formula	system	method	remark	result
clean (110) facet of W	reaction [C4H9S]* + Ru(tmm)(CO)3 → [C4H9S]Ru(tmm)(CO)2* + CO (Ru(tmm)(CO)3 = tricarbonyl(trimethylenemethane)ruthenium) at a full inhibitor layer of butanethiol (bound by BuSH → C4H9S* + ½ H2; 6.1 per nm²), lateral cell area 1.48 nm², under 10 Pa of gas	transition-state theory on optB88-vdW//r²SCAN+rVV10	not checked against measurements; from a constrained structure, not a true saddle; the final products' energy is unknown; with estimated vibrations	log10 of the net rate per site in s⁻¹ at 150 °C, ignoring competing reactions -99.4; log10 of the net rate per site in s⁻¹ at 250 °C, ignoring competing reactions -81.0; log10 of the net rate per site in s⁻¹ at 350 °C, ignoring competing reactions -68.5
a-Si3N4 with an areal density of 4.3 per nm² for NH2 and 4.3 per nm² for NH	tetrakis(dimethylamido)hafnium adsorbed on a full inhibitor layer of (3-aminopropyl)triethoxysilane (bound by APTES → SiC9H22NO3* + H*; 1.7 per nm²), lateral cell area 1.16 nm², under 10 Pa of gas	transition-state theory on r²SCAN+rVV10	not checked against measurements; one patch of a glass that a learned potential made; the reference layer relaxed to a lower form; the slab has a lower form; with estimated vibrations	log10 of the equilibrium fractional coverage by the intact molecule at 250 °C, ignoring reactions -12.0
bare NiAl(110)	reaction MoCl5 → MoCl4* + Cl* at a full inhibitor layer of butanethiol (bound by BuSH → C4H9S* + ½ H2; 6.5 per nm²), 0.92 nm² cell, gas at 10 Pa	transition-state theory on optB88-vdW//r²SCAN+rVV10	not checked against measurements; a higher saddle may lie on the way; a surface atom is drawn up, over an unknown barrier; an unconfirmed saddle; the adsorbed precursor is ionized, so this holds only at about one per cell; the inhibitors move aside, over an unknown barrier; with estimated vibrations	base-10 logarithm of the unimolecular rate constant from the adsorbed state in s⁻¹ at 400 °C -0.1
bare Cu(111)	reaction Hf(NMe2)4 → Hf(NMe2)3* + NMe2* (Hf(NMe2)4 = tetrakis(dimethylamido)hafnium) at a full inhibitor layer of 1,3-diisopropylimidazol-2-ylidene (bound by IiPr → IiPr*; 1.3 per nm²), 1.48 nm² cell	r²SCAN+rVV10	an unconfirmed saddle; the inhibitors move aside, over an unknown barrier	net Bader charge of the reacting Hf atom at the TS 2.23 e; net Bader charge of the reacting N atom at the TS -1.13 e
amorphous MoO3 with 4.1 OH per nm² (a model of molybdenum's native oxide)	reaction O-H* + RuCp2 → O-Ru(C5H5)* + CpH (RuCp2 = bis(cyclopentadienyl)ruthenium), 1.46 nm² cell, gas at 10 Pa	transition-state theory on rev-vdW-DF2//r²SCAN+rVV10	this method missed its lab check on sticking probabilities; a structure isn't fully relaxed; an electron probably moves on adsorption; an upper limit; from a constrained structure, not a true saddle; its electronic state is in doubt; one patch of a glass that a learned potential made; the adsorbed molecule is an ion; with estimated vibrations	base-10 logarithm of the unimolecular rate constant from the adsorbed state in s⁻¹ at 250 °C -7.4
TiN(111) surface with a full O monolayer at bulk-continuation N sites, one in three O present as O-H	reaction O-H* + Hf(OiPr)4 → O-Hf(OiPr)3* + iPrOH (Hf(OiPr)4 = tetraisopropoxohafnium), lateral cell area 1.62 nm², under 10 Pa of gas	transition-state theory on rev-vdW-DF2//r²SCAN+rVV10	not checked against measurements	activation energy from the local Arrhenius slope for gaseous product desorption at 250 °C 1.17 eV; log10 of the rate coefficient for desorption of the gaseous product in s⁻¹ at 250 °C 7.8
clean (0001) facet of Ru	tricarbonyl(trimethylenemethane)ruthenium adsorbed on a full inhibitor layer of (dimethylamino)dimethyl(3,3,3-trifluoropropyl)silane (bound by SiMe2(C2H4CF3)(NMe2) → SiC7H15NF3* + ½ H2; 1.9 per nm²), less one molecule per cell,, lateral cell area 1.57 nm², under 10 Pa of gas	transition-state theory on optB88-vdW//r²SCAN+rVV10	not checked against measurements; with estimated vibrations	log10 of the equilibrium fractional coverage by the intact molecule at 250 °C, ignoring reactions -3.2
a-HfO2 with an OH site density of 6.7 sites/nm²	diethylzinc adsorbed on a full inhibitor layer of aniline (bound by aniline + OH* → C6H6N* + H2O; 4.2 per nm²), A = 1.19 nm² per cell	optB88-vdW//r²SCAN+rVV10	not checked against measurements; one patch of a glass that a learned potential made	energy of molecular adsorption, with negative values meaning bound -0.68 eV
a-SiO2 with an OH site density of 4.1 sites/nm²	tricarbonyl(trimethylenemethane)ruthenium adsorbed on a full inhibitor layer of 1,3-diisopropylimidazol-2-ylidene (bound by IiPr + H* → C9H17N2*; 0.7 per nm²), A = 1.45 nm² per cell	transition-state theory on ωB97M-V//r²SCAN+rVV10	not checked against measurements; one patch of a glass that a learned potential made; the slab has a lower form; with estimated vibrations	Arrhenius activation energy of molecular desorption at 250 °C 0.60 eV; log10 of the molecular desorption rate constant in s⁻¹ at 150 °C 10.4; log10 of the molecular desorption rate constant in s⁻¹ at 250 °C 11.8; log10 of the molecular desorption rate constant in s⁻¹ at 350 °C 12.7
amorphous WO3 with 4.1 OH per nm² (a model of tungsten's native oxide), carrying the product of MoO2(acac)2 → MoO2(acac)* + acac*	reaction MoO2(acac)* + H2 → MoHO2* + Hacac, lateral cell area 1.46 nm², under 10 Pa of gas	transition-state theory on r²SCAN+rVV10	not checked against measurements; one patch of a glass that a learned potential made; the precursor's own reaction is doubtful	Arrhenius activation energy at 250 °C, relative to the adsorbed state 1.11 eV; log10 A (s⁻¹), reaction from the adsorbed state, 250 °C 10.2; base-10 logarithm of the unimolecular rate constant from the adsorbed state in s⁻¹ at 250 °C -0.5; lg(k_rev/s⁻¹), T = 250 °C 12.3; base-10 logarithm of the reactive sticking coefficient, 250 °C -13.4
Si(100) (2×1) reconstructed surface with every dimer atom capped by one H	reaction [C4H9O3P]H* + Ru(EtCp)2 → [C4H9O3P]Ru(EtCp)* + EtCpH (Ru(EtCp)2 = bis(ethylcyclopentadienyl)ruthenium) at a full inhibitor layer of butylphosphonic acid (bound by BuPO3H2 + H* → PC4H10O3* + H2; 5.1 per nm²), less one molecule per cell,, lateral cell area 1.18 nm², under 10 Pa of gas	transition-state theory on HSE06-D3(BJ)//r²SCAN+rVV10	not checked against measurements; with estimated vibrations	log10 of the rate coefficient for desorption of the gaseous product in s⁻¹ at 250 °C 12.9
bare Mo(110)	reaction Si(OH)(OtBu)3 → Si(OH)(OtBu)2* + OtBu* (Si(OH)(OtBu)3 = tris(tert-butoxy)(hydroxy)silane) at a full inhibitor layer of aniline (bound by aniline → C6H6N* + ½ H2; 2.6 per nm²), less one molecule per cell,, 1.54 nm² cell, gas at 10 Pa	transition-state theory on optB88-vdW//r²SCAN+rVV10	not checked against measurements; the product can fall back, so it assumes a further step that takes 1 s; with estimated vibrations	log10 of the net rate per site in s⁻¹ at 150 °C, ignoring competing reactions -20.3; log10 of the net rate per site in s⁻¹ at 250 °C, ignoring competing reactions -16.8; log10 of the net rate per site in s⁻¹ at 350 °C, ignoring competing reactions -16.7
clean (111) facet of Pt	reaction MoO2(acac)2 → C10H13MoO6* + H* (by C-H scission; MoO2(acac)2 = bis(acetylacetonato)dioxomolybdenum), A = 1.67 nm² per cell	r²SCAN+rVV10	this method missed its lab check on barriers; its electronic state is in doubt	transition-state energy relative to the adsorbed state 0.92 eV; transition-state energy relative to the separated reactants -1.71 eV
model ruthenium native oxide, disordered RuO2 on Ru(0001), OH density 3.8 per nm²	reaction C2H3O2* + H2 → AcOH + H* at a full inhibitor layer of acetic acid (bound by AcOH + OH* → C2H3O2* + H2O; 3.8 per nm²), A = 1.57 nm² per cell	rev-vdW-DF2//r²SCAN+rVV10	r2SCAN+rVV10 missed its lab check on layers' densities and losses; its electronic state is in doubt; one patch of a glass that a learned potential made	transition-state energy relative to the adsorbed state 0.79 eV; transition-state energy relative to the separated reactants 0.67 eV; reaction energy with the products still adsorbed, referenced to the separated reactants 0.66 eV; ΔE, separated reactants → separated products 1.16 eV; desorption energy of the gaseous by-product 0.50 eV
hydroxylated h-La2O3(0001) with 10.0 OH nm⁻²	reaction Ru(tmm)(CO)3 → Ru(tmm)(CO)2* + CO (Ru(tmm)(CO)3 = tricarbonyl(trimethylenemethane)ruthenium), A = 1.20 nm² per cell	rev-vdW-DF2//r²SCAN+rVV10	r2SCAN+rVV10 missed its lab check on barriers; a lower path may exist; includes a rearrangement of the surface; other bonds change too; the slab has a lower form; the surface has many forms, and lower ones may exist	transition-state energy relative to the adsorbed state 1.60 eV
pristine cubic TaN(100), distorted	reaction HfCpCl3 → C5H4Cl3Hf* + H* (by C-H scission, with the H going to the surface's N; HfCpCl3 = trichloro(cyclopentadienyl)hafnium), A = 1.54 nm² per cell	r²SCAN+rVV10	not checked against measurements; a structure isn't fully relaxed; the ideal slab's distortion is peculiar to this cell	reaction energy before product desorption, relative to the separated reactants, with the surface annealed -3.13 eV
wurtzite ZnO(0001) surface hydroxylated with 5.6 OH/nm² at bridging sites	(cyclopentadienyl)tris(dimethylamido)hafnium adsorbed, A = 1.08 nm² per cell	transition-state theory on HSE06-D3(BJ)//r²SCAN+rVV10	not checked against measurements; a lower, reacted state exists; includes a rearrangement of the surface; the adsorbed molecule has a nearly broken bond; the polar slab has an unscreened field	Arrhenius activation energy of molecular desorption at 250 °C 2.25 eV; log10 of the molecular desorption rate constant in s⁻¹ at 150 °C -3.9; log10 of the molecular desorption rate constant in s⁻¹ at 250 °C 1.2; log10 of the molecular desorption rate constant in s⁻¹ at 350 °C 4.7; log10 of the molecular desorption rate constant in s⁻¹ at 450 °C 7.2
hydroxylated monoclinic ZrO2(-111) facet bearing 4.5 bridging OH groups per square nanometer	MoCl5 adsorbed on a full inhibitor layer of trimethoxy(propyl)silane (bound by Si(nPr)(OMe)3 + H* → SiC5H13O2* + CH4O; 2.3 per nm²), less one molecule per cell,, lateral cell area 1.33 nm², under 10 Pa of gas	transition-state theory on r²SCAN+rVV10	not checked against measurements; with estimated vibrations	log10 of the equilibrium fractional coverage by the intact molecule at 400 °C, ignoring reactions -2.5
amorphous Al2O3 with 7.2 OH per nm², carrying the product of O-H* + Ru(acac)2(CO)2 → O-Ru(acac)(CO)2* + Hacac	reaction Ru(acac)(CO)2* + H2 → RuH(CO)2* + Hacac, lateral cell area 2.22 nm², under 10 Pa of gas	transition-state theory on ωB97M-V//r²SCAN+rVV10	not checked against measurements; one patch of a glass that a learned potential made; the slab has a lower form	log10 of the net rate per site in s⁻¹ at 150 °C, ignoring competing reactions -0.8; log10 of the net rate per site in s⁻¹ at 250 °C, ignoring competing reactions -0.1; log10 of the net rate per site in s⁻¹ at 350 °C, ignoring competing reactions 0.3; log10 of the net rate per site in s⁻¹ at 450 °C, ignoring competing reactions 0.6